DFT results

LC-ωPBE-D3(BJ)/SMD//B3LYP-D4 gives the aqueous etch step in which H2O, aided by the H2PO4⁻ ion, breaks the Si-O bond of the SiO2 model cluster Si(OH)3-OSiH3 (3 further explicit waters, etchant at 1 mol/L, associative path) (remark: this method missed its lab check) a relative Gibbs energy of the pre-reactive complex (25 °C, separated reactants as zero) of 10.7 kJ mol⁻¹, a free energy of the Si–O bond-forming transition state TS1 relative to the isolated reactants at 25 °C of 52.2 kJ mol⁻¹, a ΔG of the first intermediate (adduct) vs. separated reactants at 25 °C of 40.8 kJ mol⁻¹, a Gibbs free energy of the second transition state (H transfer) relative to the separated reactants at 25 °C of 49.4 kJ mol⁻¹, a free energy of intermediate 2 (an adduct) with respect to the isolated reactants at 25 °C of 49.2 kJ mol⁻¹ and a Gibbs free energy of TS3 (Si-O bond cleavage and H transfer) relative to the separated reactants at 25 °C of 52.9 kJ mol⁻¹.